Relaxed structures from a DFT study of an O vacancy near the interface of Hf0.5Zr0.5O2/SiO2 on Si(001)

They can include metastable forms and reference structures, such as a clean host or a free molecule. Learned potentials proposed many of the starting structures, and made any amorphous part.

A periodic cell (H4Hf17O129Si122Zr16, charge +2), relaxed in r2SCAN:
288
Lattice="10.8885 0 0 0 10.8885 0 1.0861 -0.355 38.0228" pbc="T T T"
O 2.874 2.756 0.084
O 8.34 8.128 0.15
Si 4.052 3.881 0.271
Si 9.475 9.292 0.265
Si 1.619 1.756 0.397
Si 2.027 7.079 0.396
Si 4.123 9.411 0.409
Si 7.226 6.988 0.479
Si 7.532 1.824 0.572
Si 9.203 3.6 0.591
Si 0.258 8.176 1.546
Si 2.849 0.078 1.604
Si 5.69 2.807 1.643
Si 8.499 0.042 1.715
Si 3.053 5.483 1.721
Si 5.656 8.214 1.726
Si 0.128 2.788 1.834
Si 8.333 5.409 1.786
Si 4.288 1.406 2.973
Si 9.801 6.82 2.998
Si 1.55 9.562 2.996
Si 7.049 9.592 3.043
Si 6.947 4.13 3.149
Si 1.579 4.18 3.067
Si 4.369 6.828 3.125
Si 9.808 1.322 3.185
Si 5.646 0.052 4.381
Si 8.369 2.733 4.434
Si 2.947 2.765 4.379
Si 0.234 5.516 4.439
Si 2.934 8.216 4.381
Si 8.42 8.192 4.37
Si 0.276 -0.023 4.493
Si 5.67 5.492 4.534
Si 1.624 1.4 5.793
Si 7 1.391 5.78
Si 4.272 4.109 5.805
Si 9.75 4.119 5.776
Si 1.587 6.875 5.782
Si 7.076 6.863 5.81
Si 9.752 9.527 5.796
Si 4.301 9.57 5.765
Si 8.379 0.027 7.116
Si 0.23 2.757 7.136
Si 5.654 2.754 7.145
Si 2.93 5.503 7.138
Si 5.677 8.219 7.142
Si 2.968 0.045 7.166
Si 8.412 5.478 7.17
Si 0.224 8.19 7.167
Si 4.329 1.405 8.536
Si 9.732 1.391 8.484
Si 1.583 4.143 8.495
Si 7.016 4.111 8.506
Si 4.306 6.843 8.503
Si 9.765 6.837 8.545
Si 1.583 9.562 8.512
Si 7.041 9.579 8.507
Si 11.074 0.019 9.848
Si 5.707 0.048 9.884
Si 8.363 2.735 9.865
Si 2.967 2.812 9.851
Si 5.659 5.472 9.868
Si 11.124 5.47 9.892
Si 2.961 8.215 9.875
Si 8.384 8.214 9.88
Si 1.574 1.42 11.109
Si 9.715 4.107 11.203
Si 1.603 6.846 11.238
Si 7.002 6.85 11.216
Si 4.359 9.572 11.227
Si 7.034 1.39 11.302
Si 4.329 4.132 11.29
Si 9.717 9.576 11.277
Si 2.986 0.139 12.446
Si 11.078 2.696 12.486
Si 2.982 5.537 12.634
Si 8.367 5.497 12.551
Si 5.684 8.191 12.64
Si 11.117 8.205 12.584
Si 8.338 0 12.712
Si 5.684 2.756 12.683
Si 1.541 4.095 13.778
Si 1.682 9.627 13.756
Si 9.725 6.851 13.93
Si 4.282 1.377 14.007
Si 9.781 1.359 13.976
Si 7.055 4.164 14.006
Si 4.291 6.91 14.089
Si 6.985 9.516 14.143
Si 10.932 5.252 15.113
Si 0.569 0.203 15.17
Si 2.605 2.571 15.162
Si 8.744 3.046 15.216
Si 3.301 8.77 15.21
Si 5.093 10.422 15.263
Si 5.907 5.749 15.35
Si 8.209 7.889 15.421
O 1.563 1.409 15.641
O 9.854 4.148 15.753
O 7.063 6.798 15.868
H 0.792 5.896 16.221
O 8.132 2.354 16.581
O 2.908 3.32 16.59
O 11.25 10.289 16.601
H 5.384 -0.083 16.679
O 5.232 5.183 16.743
O 2.499 8.595 16.679
O 8.954 8.267 16.86
Si 1.36 9.393 17.516
Si 7.882 2.772 18.1
Si 2.444 3.469 18.12
O 9.915 6.129 18.109
Si 9.764 7.737 18.15
Si 5.284 4.551 18.207
O 6.369 3.339 18.271
O 0.981 4.212 18.275
O 11.243 8.379 18.299
O 9.121 3.695 18.625
O 2.178 10.285 18.618
O 3.777 4.21 18.753
Si 10.396 4.731 18.768
O 2.296 2.044 18.868
O 7.842 1.423 19.01
O 5.954 5.591 19.287
O 8.905 8.184 19.507
Si 1.995 0.657 19.608
O 6.367 10.184 19.87
O 11.306 0.597 20.055
Si 7.364 0.515 20.211
O 10.536 5.006 20.369
O 8.906 10.631 20.611
Si 6.268 5.404 20.846
Si 8.912 8.925 20.922
O 2.882 0.545 20.959
Si 10.187 0.809 21.152
Hf 5.65 8.902 21.215
O 9.706 2.323 21.284
O 7.81 5.209 21.395
O 5.306 4.234 21.489
O 5.978 6.855 21.506
O 7.047 1.22 21.606
O 3.201 5.741 21.764
Zr 9.65 4.213 21.867
O 10.06 8.572 21.925
O 7.579 8.696 21.857
O 3.887 8.32 21.963
O 2.867 3.116 22.269
Si 3.898 4.362 22.272
O 1.383 7.573 22.352
Si 2.885 7.15 22.483
O 10.513 0.244 22.617
O 5.229 10.353 22.569
Hf 3.081 1.008 22.864
O 11.218 4.624 23.123
Zr 7.482 6.706 23.219
Zr 11.422 9.171 23.301
O 2.402 9.965 23.352
Hf 6.552 0.857 23.524
O 4.891 1.948 23.589
O 1.402 1.766 23.715
O 8.855 5.004 23.791
O 6.454 5.086 23.84
O 8.541 2.105 23.924
O 3.851 4.58 23.927
O 3.313 7.194 24.128
O 5.848 7.635 24.086
Hf 1.823 3.776 24.209
Zr 4.336 9.213 24.162
Hf 10.406 1.426 24.49
O 8.697 7.426 24.701
Zr 10.438 5.972 24.789
O 11.421 7.792 24.848
O 6.196 10.179 24.85
O 3.668 0.321 25.044
Zr 7.532 3.668 25.016
Hf 5.031 5.948 25.043
O 10.728 10.415 24.953
O 11.03 3.158 25.419
O 1.442 5.464 25.413
O 6.656 1.707 25.457
Zr 4.577 2.219 25.735
O 2.719 2.939 25.914
O 5.615 4.018 25.947
Hf 2.162 7.289 26.111
O 3.712 8.769 26.088
O 6.726 6.25 26.342
O 8.537 9.713 26.452
O 3.783 6.034 26.587
O 9.787 5.981 26.635
O 9.848 1.347 26.836
Hf 8.292 7.581 26.76
Zr 6.75 10.596 26.773
O 1.405 0.744 26.9
O 8.051 3.74 26.896
O 1.332 9.087 26.983
Hf 10.448 10.205 26.959
Zr 2.991 10.477 26.973
O 4.755 0.861 27.32
Hf 1.019 2.694 27.292
O 6.511 8.752 27.581
Zr 6.552 4.909 27.943
O 10.002 8.087 27.917
O 1.894 6.82 28.13
O 7.301 1.093 28.165
O 10.408 3.867 28.223
Hf 8.907 2.408 28.359
O 2.336 3.745 28.376
O 4.963 3.654 28.481
Zr 3.425 5.467 28.599
O 8.08 6.209 28.567
Hf 9.983 5.808 28.797
O 5.284 6.377 28.92
O 2.794 9.723 28.962
O 10.629 10.364 28.985
Zr 0.871 8.507 29.091
Zr 5.656 1.863 29.257
O 0.96 1.872 29.377
O 7.385 3.435 29.388
Hf 5.83 8.321 29.465
O 5.469 10.467 29.672
O 3.775 1.493 29.904
O 11.008 6.949 30.132
O 9.298 1.847 30.262
Hf 2.398 2.946 30.298
O 7.447 8.207 30.435
O 2.911 5.074 30.451
Hf 3.677 10.36 30.595
Zr 10.931 0.507 30.709
O 9.609 4.666 30.743
O 4.454 8.465 30.935
O 0.928 9.35 30.991
O 5.877 2.535 31.272
Zr 7.971 3.256 31.453
O 2.029 0.872 31.647
O 1.071 3.643 31.72
Si 10.612 4.498 32
Si 7.751 8.404 32.016
O 3.539 3.353 32.132
O 7.101 4.956 32.096
O 2.434 7.206 32.325
O 9.207 7.839 32.287
Hf 11.193 7.869 32.274
O 9.908 0.138 32.386
O 7.505 9.956 32.366
Si 4.888 2.599 32.582
Zr 2.558 5.168 32.595
O 7.816 1.705 32.65
O 11.267 5.809 32.658
O 3.256 9.838 32.739
O 6.527 7.596 32.813
O 4.34 1.096 32.911
Si 8.416 0.255 33.013
O 4.762 5.943 33.022
Hf 4.093 7.949 33.049
Si 2.815 0.482 33.057
O 9.759 3.609 33.091
Si 6.416 5.94 33.158
O 5.486 3.328 33.903
O 11.217 8.752 34.014
O 1.977 0.79 34.358
O 2.451 5.234 34.528
O 8.244 0.086 34.62
O 7.236 5.833 34.552
Si 10.001 3.449 34.776
O 3.44 7.634 34.881
O 11.531 2.887 35.076
O 8.794 2.526 35.273
O 3.508 2.573 35.343
O 9.679 4.933 35.308
O 9.283 7.486 35.29
Si 1.984 1.973 35.496
Si 5.135 2.829 35.452
Si 8.523 6.073 35.542
Si 10.764 8.177 35.461
Si 7.82 1.27 35.647
O 6.21 1.594 35.589
Si 2.461 6.495 35.559
O 11.841 7.019 35.796
O 5.458 3.848 36.674
O 10.823 9.266 36.679
O 1.894 1.296 36.955
O 2.888 5.925 37.004
O 7.904 6.004 37.032
O 8.192 0.825 37.133
H 5.852 9.624 37.214
H 10.75 3.646 37.264
O 4.122 7.923 37.947

A periodic cell (H4Hf17O129Si122Zr16, charge +2), relaxed in r2SCAN:
288
Lattice="10.8885 0 0 0 10.8885 0 1.0861 -0.355 38.0228" pbc="T T T"
O 2.852 2.751 0.186
O 8.326 8.129 0.242
Si 9.47 9.281 0.232
Si 4.035 3.871 0.256
Si 2.019 7.056 0.342
Si 1.59 1.744 0.392
Si 4.121 9.406 0.395
Si 7.521 1.813 0.535
Si 7.213 6.973 0.473
Si 9.2 3.597 0.576
Si 0.256 8.159 1.543
Si 2.84 0.067 1.611
Si 8.492 0.037 1.712
Si 5.686 2.796 1.652
Si 3.036 5.476 1.724
Si 5.645 8.208 1.738
Si 8.327 5.39 1.798
Si 0.103 2.778 1.853
Si 4.282 1.393 2.964
Si 9.798 6.807 2.984
Si 1.54 9.546 2.988
Si 7.046 9.584 3.032
Si 1.57 4.167 3.056
Si 4.35 6.821 3.117
Si 9.787 1.31 3.189
Si 6.937 4.117 3.152
Si 5.642 0.042 4.388
Si 2.939 2.75 4.386
Si 0.222 5.499 4.447
Si 2.92 8.206 4.397
Si 8.415 8.178 4.377
Si 0.264 -0.04 4.498
Si 8.357 2.722 4.456
Si 5.651 5.48 4.538
Si 1.612 1.384 5.789
Si 6.99 1.373 5.787
Si 4.261 4.095 5.804
Si 9.743 4.105 5.78
Si 7.064 6.848 5.803
Si 1.578 6.854 5.783
Si 9.745 9.51 5.797
Si 4.296 9.559 5.763
Si 8.371 0.007 7.135
Si 2.959 0.03 7.176
Si 0.223 2.74 7.153
Si 5.645 2.742 7.158
Si 2.92 5.482 7.155
Si 8.399 5.463 7.181
Si 0.213 8.17 7.18
Si 5.67 8.204 7.155
Si 4.32 1.392 8.536
Si 9.723 1.373 8.491
Si 1.571 4.126 8.508
Si 7.007 4.095 8.511
Si 4.305 6.822 8.505
Si 9.749 6.821 8.548
Si 1.579 9.54 8.509
Si 7.034 9.556 8.519
Si 5.699 0.037 9.897
Si 11.063 -0.012 9.858
Si 8.353 2.719 9.886
Si 2.962 2.794 9.869
Si 5.658 5.458 9.894
Si 11.104 5.456 9.911
Si 2.957 8.193 9.885
Si 8.373 8.185 9.91
Si 1.57 1.385 11.097
Si 9.69 4.1 11.219
Si 1.59 6.834 11.238
Si 4.363 9.544 11.22
Si 7.031 1.368 11.314
Si 4.327 4.114 11.3
Si 6.997 6.826 11.255
Si 9.71 9.547 11.292
Si 2.973 0.096 12.451
Si 11.067 2.663 12.473
Si 2.97 5.527 12.637
Si 8.35 5.47 12.633
Si 11.112 8.18 12.62
Si 8.331 -0.033 12.736
Si 5.686 2.739 12.704
Si 5.688 8.195 12.676
Si 1.531 4.059 13.732
Si 1.675 9.608 13.777
Si 4.286 1.323 13.975
Si 9.792 1.327 13.953
Si 9.743 6.829 13.981
Si 7.023 4.124 14.074
Si 4.251 6.935 14.074
Si 7.004 9.494 14.199
Si 2.62 2.542 15.114
Si 10.961 5.198 15.131
Si 0.562 0.185 15.218
Si 8.747 2.965 15.255
Si 3.274 8.781 15.283
Si 5.1 10.418 15.3
Si 5.846 5.776 15.365
Si 8.251 7.861 15.532
O 1.564 1.405 15.62
O 9.87 4.084 15.695
O 7.064 6.774 15.777
H 0.888 5.816 16.195
O 3.031 3.374 16.432
O 8.216 2.183 16.572
O 11.206 10.243 16.597
H 5.391 -0.035 16.694
O 2.473 8.639 16.722
O 5.083 5.44 16.75
O 8.903 8.126 17.003
Si 1.278 9.358 17.6
O 6.486 3.589 17.834
O 10.031 5.931 17.947
Si 2.582 3.399 18.001
Si 7.856 2.748 18.063
O 1.06 3.996 18.116
Si 5.315 4.662 18.153
Si 9.769 7.508 18.265
O 11.211 8.253 18.272
O 9.219 3.513 18.547
O 2.683 1.897 18.555
O 3.832 4.215 18.662
Si 10.496 4.545 18.679
O 1.985 10.27 18.72
O 7.398 1.568 19.027
O 5.965 5.58 19.303
Si 2.093 0.777 19.555
O 8.987 7.696 19.677
O 0.596 1.298 19.909
O 6.663 10.098 19.98
O 10.721 4.877 20.23
Si 7.546 0.55 20.274
O 9.153 0.278 20.357
Si 6.364 5.247 20.844
O 2.972 0.608 20.884
Si 10.383 1.046 21.043
O 7.84 4.663 21.136
Si 9.164 7.771 21.339
Hf 5.999 8.848 21.345
O 5.301 4.164 21.451
O 6.291 6.714 21.524
O 7.149 1.193 21.689
O 3.296 5.781 21.696
O 10.289 8.833 21.687
O 10.038 2.448 21.866
Zr 9.733 4.493 21.857
O 4.147 8.278 21.963
O 7.821 8.574 22.098
O 2.865 3.164 22.186
Si 3.912 4.379 22.227
O 1.563 7.695 22.174
O 10.972 0.267 22.335
Si 3.03 7.198 22.417
O 5.37 10.34 22.602
Hf 3.173 1.047 22.812
O 11.323 4.865 23.144
Zr 0.664 9.219 23.149
O 2.564 9.997 23.304
Zr 7.58 6.685 23.356
Hf 6.592 0.876 23.572
O 4.913 1.979 23.603
O 1.583 1.828 23.727
O 6.471 5.027 23.847
O 3.853 4.605 23.885
O 8.882 4.955 23.872
Hf 10.438 1.548 23.96
O 8.429 2.027 24.015
O 3.338 7.204 24.092
O 5.871 7.638 24.107
Hf 1.854 3.841 24.183
Zr 4.425 9.221 24.153
O 11.485 7.831 24.726
Zr 10.448 6.029 24.804
O 8.752 7.473 24.814
O 10.629 10.647 24.783
O 6.257 10.175 24.913
Hf 5.044 5.944 25.02
O 3.717 0.353 25.091
Zr 7.525 3.643 25.054
O 10.982 3.112 25.259
O 1.413 5.474 25.511
O 6.599 1.708 25.568
Zr 4.548 2.236 25.769
O 2.696 3.027 25.918
O 5.598 4.045 25.971
Hf 2.164 7.329 26.061
O 3.711 8.784 26.078
O 6.726 6.278 26.351
O 3.784 6.056 26.565
O 8.631 9.757 26.573
O 9.771 5.985 26.665
Zr 6.826 -0.249 26.801
Hf 8.307 7.594 26.826
Hf 10.532 10.457 26.83
O 1.459 0.808 26.907
O 1.267 9.136 26.92
O 8.007 3.756 26.961
Zr 3.024 10.491 26.953
O 9.938 1.491 27.088
Hf 0.919 2.747 27.17
O 4.722 0.892 27.387
O 6.53 8.788 27.612
Zr 6.498 4.933 27.937
O 1.887 6.874 28.099
O 9.96 7.918 28.097
O 7.293 1.137 28.232
O 10.395 3.93 28.261
Hf 8.883 2.511 28.448
O 2.244 3.752 28.375
O 4.9 3.649 28.479
Zr 3.352 5.47 28.544
O 8.016 6.185 28.611
Hf 9.945 5.865 28.824
O 5.208 6.399 28.918
O 2.766 9.706 28.939
O 10.599 10.34 28.924
Zr 11.708 8.519 29.04
Zr 5.61 1.88 29.247
O 0.896 1.867 29.431
Hf 5.786 8.323 29.448
O 7.291 3.468 29.464
O 5.408 10.453 29.693
O 3.731 1.491 29.954
O 11.061 6.936 30.204
Hf 2.346 2.946 30.264
O 9.238 1.876 30.351
O 2.895 5.088 30.444
O 7.388 8.202 30.456
Hf 3.609 10.351 30.574
Zr 10.878 0.489 30.658
O 9.538 4.673 30.807
O 4.421 8.463 30.966
O 0.906 9.365 30.968
O 5.84 2.504 31.32
Zr 7.912 3.245 31.473
O 1.973 0.863 31.68
O 1.042 3.68 31.72
Si 10.573 4.506 32.024
Si 7.708 8.421 32.02
O 3.49 3.359 32.149
O 7.08 4.957 32.159
Hf 11.158 7.86 32.199
O 2.393 7.215 32.333
O 9.168 7.867 32.309
O 9.879 0.118 32.391
O 7.455 9.972 32.387
Zr 2.509 5.177 32.531
Si 4.828 2.597 32.59
O 11.217 5.814 32.708
O 7.792 1.723 32.751
O 3.225 9.84 32.773
O 6.502 7.613 32.854
Si 8.399 0.256 33.01
O 4.277 1.123 33.014
O 4.733 5.954 33.043
Hf 4.063 7.959 33.01
Si 2.764 0.477 33.065
O 9.766 3.596 33.147
Si 6.379 5.961 33.175
O 5.435 3.333 33.924
O 11.219 8.712 34.009
O 1.939 0.781 34.394
O 2.423 5.211 34.514
O 8.246 0.063 34.641
O 7.192 5.848 34.596
Si 9.986 3.444 34.792
O 3.42 7.638 34.899
O 11.508 2.889 35.163
O 8.803 2.516 35.36
O 3.487 2.555 35.442
Si 5.111 2.813 35.437
O 9.646 4.914 35.374
O 9.272 7.474 35.351
Si 10.771 8.143 35.428
Si 1.957 1.963 35.502
Si 8.498 6.064 35.537
Si 2.45 6.479 35.506
Si 7.809 1.256 35.627
O 6.199 1.597 35.627
O 11.84 7.007 35.864
O 5.435 3.827 36.694
O 10.804 9.244 36.676
O 1.864 1.282 36.988
O 2.895 5.901 36.981
O 8.148 0.792 37.144
O 7.883 6 37.057
H 5.854 9.623 37.211
H 10.799 3.691 37.292
O 4.12 7.914 37.978

A periodic cell (H4Hf17O129Si122Zr16, charge +1, net moment 1 μB), relaxed in r2SCAN:
288
Lattice="10.8885 0 0 0 10.8885 0 1.0861 -0.355 38.0228" pbc="T T T"
O 2.876 2.765 0.107
O 8.341 8.14 0.169
Si 4.053 3.892 0.268
Si 9.476 9.304 0.258
Si 1.618 1.766 0.398
Si 2.029 7.09 0.391
Si 4.129 9.424 0.417
Si 7.224 6.997 0.476
Si 7.532 1.831 0.567
Si 9.206 3.607 0.593
Si 0.26 8.186 1.542
Si 2.85 0.089 1.607
Si 5.692 2.817 1.642
Si 8.501 0.05 1.713
Si 3.054 5.493 1.719
Si 5.659 8.221 1.732
Si 0.128 2.794 1.84
Si 8.333 5.416 1.783
Si 4.293 1.414 2.973
Si 9.805 6.826 2.993
Si 1.553 9.567 2.996
Si 7.055 9.599 3.044
Si 6.951 4.136 3.15
Si 1.584 4.186 3.067
Si 4.37 6.833 3.126
Si 9.809 1.325 3.188
Si 5.65 0.057 4.381
Si 8.372 2.737 4.435
Si 2.951 2.77 4.379
Si 0.236 5.521 4.437
Si 2.936 8.22 4.382
Si 8.426 8.195 4.37
Si 0.279 -0.02 4.494
Si 5.672 5.495 4.534
Si 1.629 1.401 5.793
Si 7.005 1.392 5.781
Si 4.277 4.11 5.807
Si 9.755 4.121 5.775
Si 1.592 6.876 5.782
Si 7.082 6.865 5.809
Si 9.758 9.526 5.798
Si 4.306 9.572 5.764
Si 8.384 0.026 7.117
Si 0.235 2.757 7.136
Si 5.659 2.753 7.147
Si 2.934 5.502 7.139
Si 5.682 8.219 7.141
Si 2.973 0.045 7.167
Si 8.417 5.477 7.17
Si 0.23 8.188 7.17
Si 4.336 1.401 8.538
Si 9.739 1.387 8.484
Si 1.589 4.139 8.496
Si 7.023 4.107 8.507
Si 4.314 6.841 8.503
Si 9.772 6.832 8.547
Si 1.591 9.558 8.513
Si 7.048 9.576 8.508
Si 11.082 0.014 9.848
Si 5.713 0.042 9.888
Si 8.37 2.728 9.865
Si 2.974 2.807 9.852
Si 5.665 5.468 9.868
Si 11.13 5.463 9.895
Si 2.97 8.211 9.877
Si 8.392 8.208 9.88
Si 1.585 1.412 11.11
Si 9.724 4.094 11.205
Si 1.614 6.838 11.238
Si 7.011 6.842 11.216
Si 4.368 9.563 11.234
Si 7.043 1.382 11.304
Si 4.337 4.125 11.29
Si 9.727 9.566 11.276
Si 2.993 0.129 12.452
Si 11.089 2.683 12.489
Si 8.372 5.484 12.549
Si 2.993 5.53 12.637
Si 5.696 8.179 12.646
Si 11.127 8.194 12.584
Si 8.349 -0.012 12.712
Si 5.691 2.748 12.684
Si 1.555 4.083 13.777
Si 1.693 9.611 13.76
Si 9.736 6.832 13.921
Si 9.796 1.339 13.976
Si 4.292 1.368 14.01
Si 7.061 4.153 14.007
Si 4.306 6.895 14.098
Si 7.002 9.501 14.145
Si 10.943 5.236 15.111
Si 0.58 0.18 15.183
Si 2.615 2.562 15.171
Si 8.751 3.025 15.206
Si 3.318 8.761 15.213
Si 5.11 10.413 15.261
Si 5.915 5.728 15.371
Si 8.229 7.866 15.419
O 1.572 1.395 15.623
O 9.863 4.128 15.73
O 7.074 6.783 15.863
H 0.801 5.878 16.219
O 8.132 2.322 16.552
O 2.901 3.306 16.596
O 11.28 10.275 16.616
H 5.4 -0.092 16.676
O 2.528 8.591 16.679
O 5.246 5.168 16.763
O 8.999 8.228 16.838
Si 1.389 9.376 17.538
Si 7.885 2.72 18.084
Si 2.442 3.43 18.139
O 9.937 6.08 18.094
Si 9.797 7.688 18.14
O 6.369 3.286 18.238
Si 5.295 4.507 18.224
O 0.983 4.177 18.289
O 11.277 8.331 18.278
O 9.123 3.649 18.589
O 2.203 10.253 18.644
O 3.784 4.169 18.755
Si 10.391 4.685 18.79
O 2.29 1.995 18.854
O 7.842 1.35 18.951
O 5.975 5.522 19.311
O 8.929 8.136 19.473
Si 2.029 0.624 19.655
O 6.402 10.105 19.843
O 11.342 0.535 20.101
Si 7.389 0.448 20.174
O 10.504 4.957 20.383
O 8.931 10.58 20.565
Si 6.278 5.335 20.881
Si 8.955 8.879 20.892
O 2.929 0.548 20.982
Si 10.189 0.768 21.164
O 9.722 2.288 21.236
Hf 5.684 8.831 21.208
O 7.817 5.136 21.415
O 5.303 4.172 21.506
O 5.983 6.789 21.524
O 7.095 1.179 21.553
O 3.24 5.702 21.836
O 7.638 8.598 21.822
O 10.147 8.571 21.85
Zr 9.662 4.152 21.921
O 3.901 8.285 21.96
O 2.825 3.113 22.259
Si 3.908 4.303 22.317
O 1.397 7.528 22.388
Si 2.903 7.122 22.511
O 10.447 0.213 22.642
O 5.353 10.249 22.55
Hf 3.058 1.054 22.928
O 11.218 4.587 23.149
Zr 7.495 6.681 23.233
Zr 11.431 9.164 23.306
O 2.401 9.942 23.332
O 4.973 1.905 23.415
Hf 6.603 0.833 23.481
O 1.317 1.758 23.723
O 8.856 5.004 23.81
O 8.555 2.134 23.881
O 6.449 5.067 23.858
O 3.902 4.469 23.991
O 3.339 7.171 24.149
O 5.864 7.624 24.083
Zr 4.347 9.21 24.137
Hf 1.833 3.71 24.273
Hf 10.372 1.424 24.53
O 8.707 7.434 24.695
Zr 10.462 5.953 24.8
O 11.424 7.787 24.854
O 6.157 10.193 24.86
O 3.644 0.352 24.969
Zr 7.514 3.657 25.027
O 10.714 10.399 24.964
Hf 5.039 5.95 25.068
O 6.63 1.737 25.391
O 1.458 5.473 25.424
Zr 4.483 2.302 25.516
O 10.982 3.173 25.456
O 5.621 4.059 26.017
O 2.642 2.987 26.055
Hf 2.162 7.313 26.118
O 3.696 8.813 26.068
O 6.713 6.299 26.348
O 8.495 9.742 26.449
O 9.791 6.009 26.649
O 3.79 6.072 26.616
Hf 8.281 7.618 26.744
O 9.797 1.349 26.836
Zr 6.674 10.635 26.765
O 1.355 0.761 26.907
O 8.044 3.767 26.903
Zr 2.985 10.546 26.93
O 1.319 9.108 26.982
Hf 10.414 10.204 26.959
O 4.724 0.897 27.272
Hf 0.99 2.718 27.325
O 6.485 8.785 27.583
Zr 6.522 4.939 27.937
O 9.987 8.133 27.906
O 1.876 6.848 28.139
O 7.256 1.128 28.156
Hf 8.866 2.425 28.344
O 10.364 3.885 28.251
O 2.249 3.825 28.45
O 4.903 3.745 28.552
Zr 3.417 5.498 28.622
O 8.067 6.237 28.564
Hf 9.964 5.834 28.786
O 5.277 6.425 28.933
O 2.781 9.755 28.934
O 10.612 10.386 28.995
Zr 0.871 8.537 29.073
Zr 5.592 1.906 29.192
O 0.946 1.891 29.405
O 7.344 3.456 29.377
Hf 5.818 8.359 29.457
O 5.431 10.495 29.659
O 3.738 1.517 29.902
O 10.98 6.992 30.136
O 9.266 1.869 30.261
Hf 2.382 2.982 30.314
O 7.439 8.251 30.432
O 2.924 5.129 30.494
Hf 3.641 10.381 30.574
Zr 10.912 0.53 30.7
O 9.579 4.688 30.764
O 4.433 8.492 30.94
O 0.948 9.379 30.986
O 5.853 2.545 31.261
Zr 7.937 3.264 31.423
O 2.013 0.898 31.664
O 1.054 3.682 31.733
Si 10.587 4.526 32.011
Si 7.735 8.438 32.01
O 7.086 4.969 32.102
O 3.521 3.374 32.154
Hf 11.179 7.896 32.246
O 2.413 7.234 32.338
O 9.192 7.883 32.297
O 9.888 0.153 32.386
O 7.475 9.986 32.378
Si 4.877 2.618 32.574
Zr 2.537 5.194 32.591
O 7.803 1.738 32.666
O 11.241 5.841 32.667
O 6.518 7.619 32.808
O 3.246 9.861 32.751
O 4.329 1.123 32.938
Si 8.399 0.283 33.008
O 4.753 5.969 33.035
Hf 4.082 7.976 33.032
Si 2.807 0.503 33.06
O 9.758 3.628 33.115
Si 6.406 5.964 33.153
O 5.478 3.344 33.904
O 11.216 8.764 34.01
O 1.974 0.808 34.371
O 2.441 5.254 34.538
O 8.24 0.109 34.622
O 7.233 5.859 34.551
Si 9.998 3.47 34.783
O 3.439 7.662 34.886
O 11.526 2.905 35.103
O 8.797 2.547 35.304
O 9.674 4.949 35.334
O 9.282 7.504 35.305
O 3.504 2.594 35.369
Si 5.131 2.847 35.444
Si 1.98 1.99 35.5
Si 8.518 6.092 35.538
Si 10.767 8.193 35.452
Si 7.818 1.289 35.646
O 6.208 1.616 35.604
Si 2.464 6.521 35.551
O 11.846 7.047 35.821
O 5.454 3.862 36.679
O 10.814 9.284 36.679
O 1.892 1.31 36.965
O 2.894 5.945 37.002
O 7.894 6.026 37.034
O 8.185 0.831 37.136
H 5.863 9.639 37.226
H 10.768 3.661 37.277
O 4.128 7.936 37.961
